First-principles data

crystal	space group	system	method	remark	highest optical phonon frequency at Γ [1/cm]
AuCuPb2O4	P4/mmm	using the Ba2CuAuO4 cell parameters	MACE-MPA-0 (machine-learned potential)	without LO-TO splitting	543